Simulation summary

Within HSE06, Ag2F5Rb2 (#123) is found to have a calculated E_gap of 0.00 eV.

F6IrSc (#148) was studied in HSE06, where its calculated E_gap equals 4.24 eV.

Within HSE06, Rb2AgAlSb2 (Ibam) is found to have a calculated E_gap of 0.80 eV.

Within HSE06, I6NbTi (#12) is found to have a calculated E_gap of 0.99 eV.

Within HSE06, Y6RuS4 (Cmcm) is found to have a calculated E_gap of 0.00 eV.

Within HSE06, LaOSbZn (#129) is found to have a calculated E_gap of 0.58 eV.

Within r2SCAN+rVV10, Hg2NbF6 (P-31m) is found to have a calculated E_gap of 0.00 eV.

Br12La7Tc (#148) was studied in HSE06, where its calculated E_gap equals 0.39 eV.

AlLa4LiO8 (#65) was studied in HSE06, where its calculated E_gap equals 3.71 eV.

Ir7Mg4P6 (#229) was studied in r²SCAN, where its calculated E_gap equals 0.00 eV.

Within HSE06, Sb2Se (#12) is found to have a calculated E_gap of 0.00 eV.

Cs3DyF6 (#12) was studied in HSE06 (remark: 4f levels left out), where its calculated E_gap equals 8.12 eV.